DFT results

Formula; Space group; System; Functional; Remark; Result
rhombohedral Y₄Ba₃O₉; R3, No. 146; -1% biaxial strain in the (10-10) plane; PET-OMAD-S (machine-learned potential); doubtful; "strain energy Es 2.329 meV atom⁻¹; average in-plane stress (tensile positive) -2.297 GPa"
orthorhombic TiZr₂HfO₈; C222, No. 21; +3% biaxial strain in the (010) plane; PBEsol; -; "strain energy Es 19.41 meV atom⁻¹; average in-plane stress (tensile positive) 7.955 GPa"
monoclinic Cu₃YLa₂O₆; C2/m, No. 12; +3% biaxial strain in the (001) plane; PBEsol; -; "strain energy Es 9.819 meV atom⁻¹; average in-plane stress (tensile positive) 3.285 GPa"
tetragonal Mn₃Nb₂Ti; P4/mmm, No. 123; +3.6% uniaxial strain along [001]; r²SCAN; doubtful; strain energy Es 17.75 meV atom⁻¹
monoclinic Pb₅SrTe₆; C2/m, No. 12; +3% biaxial strain in the (001) plane; MACE-MPA-0 (machine-learned potential); -; "strain energy Es 9.844 meV atom⁻¹; average in-plane stress (tensile positive) 1.434 GPa"
tetragonal Cu₈Pd; I4/mmm, No. 139; +2.4% uniaxial strain along [001], other dimensions held; MEAM (force field); -; "strain energy Es 3.789 meV atom⁻¹; applied uniaxial stress (σ > 0 for tension) 4.164 GPa"
orthorhombic CdMg₂S₂Te; Cmc2₁, No. 36; +4.5% biaxial strain in the (001) plane; r²SCAN; -; "strain energy Es 26.06 meV atom⁻¹; average in-plane stress (tensile positive) 3.340 GPa"
monoclinic Al₂SrO₄; -; -0.5% biaxial strain in the (010) plane; rigid-ion Morse (force field); -; "strain energy Es 0.271 meV atom⁻¹; average in-plane stress (tensile positive) -0.647 GPa"
orthorhombic Ti₂BaO₅; Pnma, No. 62; -0.8% uniaxial strain along [010]; PET-MAD-S 1.6 (machine-learned potential); -; "strain energy Es 0.380 meV atom⁻¹; applied uniaxial stress (σ > 0 for tension) -1.123 GPa"
tetragonal Al₃Ag₄; I4mm, No. 107; +2.4% biaxial strain in the (001) plane, other dimensions held; r²SCAN; -; "strain energy Es 12.38 meV atom⁻¹; average in-plane stress (tensile positive) 4.536 GPa"
orthorhombic CoIr₂Fe; Pmmn, No. 59; -1% biaxial strain in the (001) plane; r²SCAN; doubtful; "strain energy Es 3.846 meV atom⁻¹; average in-plane stress (tensile positive) -4.864 GPa"
orthorhombic Pb₄CaBa; Pnma, No. 62; +1.5% biaxial strain in the (010) plane; PET-OMat-S (machine-learned potential); -; "strain energy Es 2.578 meV atom⁻¹; average in-plane stress (tensile positive) 0.773 GPa"